Simulation summary

Calculations on the (Zn_Al–H_i) defect complex in α-Al2O3 (-1 charge state, S = 1/2, symmetry close to C3) with PBEsol on HSE06 geometries (remark: this charge is never the stable one) yield a net spin on all the Al atoms of 0.02 electrons, a net spin on all the H atoms of 0.57 electrons, a net spin on all the O atoms of 0.37 electrons and a net spin on all the Zn atoms of 0.04 electrons.
Calculations on Co on Al's site in wurtzite AlN (P63mc) (charge +1, spin 5/2, about C3v symmetry) with HSE06 hybrid DFT yield a net spin on all the Al atoms of 0.14 electrons, a net spin on all the Co atoms of 3.17 electrons and a net spin on all the N atoms of 1.69 electrons.
With PBEsol on HSE06 geometries, we obtain for Al on Y's site in cubic Y2O3 (Ia-3) (charge -1, spin 1/2, on the Y site with 6 O at a mean 2.28 Å, about C1 symmetry) a net spin on all the Al atoms of 0.01 electrons, a net spin on all the O atoms of 0.40 electrons and a net spin on all the Y atoms of 0.60 electrons.